Simulation summary

Compound	Method	Remark	Result
glassy Zr<sub>0.48</sub>La<sub>0.26</sub>Si<sub>0.14</sub>Ti<sub>0.12</sub>O<sub>1.87</sub>	r2SCAN+rVV10	a learned potential made the glass; this method failed its lab check; its conductivities tend to be low	κ<sub>AF</sub> at room temperature 0.831 W m⁻¹ K⁻¹; thermal diffusivity at room temperature 0.358 mm²/s
amorphous Ti50Al30Hf20 oxide	r2SCAN+rVV10	a learned potential made the glass; this method failed its lab check; its conductivities tend to be low	k<sub>AF</sub> (T = 100 K) 0.450 W m⁻¹ K⁻¹; k<sub>AF</sub> (T = 150 K) 0.686 W m⁻¹ K⁻¹; k<sub>AF</sub> (T = 200 K) 0.868 W m⁻¹ K⁻¹; k<sub>AF</sub> (T = 250 K) 1.00 W m⁻¹ K⁻¹; k<sub>AF</sub> (T = 400 K) 1.23 W m⁻¹ K⁻¹; k<sub>AF</sub> (T = 500 K) 1.30 W m⁻¹ K⁻¹
amorphous Si73Ti17B10 oxide	r2SCAN with HSE06's shift	a learned potential made the glass	computed E<sub>Tauc</sub> 4.905 eV; refractive index n at λ = 633 nm 1.590
amorphous Zr69Mg31 oxide	r2SCAN+rVV10	a learned potential made the glass	clamped-ion relative permittivity 4.30; static dielectric constant κ 20.9
glassy Si<sub>0.65</sub>Ge<sub>0.26</sub>P<sub>0.09</sub>O<sub>2.045</sub>	r2SCAN+rVV10	a learned potential made the glass	gravimetric density 2.640 g cm⁻³; Young's modulus 62.298 GPa; average number of nearest neighbors per cation 4.041; avg. bond length 1.647 Å; formation energy per atom (E<sub>form</sub>) -2.568 eV/atom
glassy Si<sub>0.63</sub>Ba<sub>0.37</sub>O<sub>1.63</sub>	r2SCAN+rVV10	a learned potential made the glass	average Born effective charge of Ba 2.62 e; average Born effective charge of O -1.79 e; average Born effective charge of Si 3.09 e
amorphous Ti59La41 oxide	r2SCAN+rVV10	a learned potential made the glass	average Born effective charge of La 4.36 e; average Born effective charge of O -2.53 e; average Born effective charge of Ti 4.69 e
glassy N<sub>42</sub>Si<sub>17</sub>W<sub>41</sub>	r2SCAN	a learned potential made the glass; this method failed its lab check	total thermal conductivity λ at T = 100 K 0.770 W m⁻¹ K⁻¹; total thermal conductivity λ at T = 150 K 1.05 W m⁻¹ K⁻¹; total thermal conductivity λ at T = 200 K 1.32 W m⁻¹ K⁻¹; total thermal conductivity λ at T = 250 K 1.59 W m⁻¹ K⁻¹; total thermal conductivity λ at T = 400 K 2.41 W m⁻¹ K⁻¹; total thermal conductivity λ at T = 500 K 2.99 W m⁻¹ K⁻¹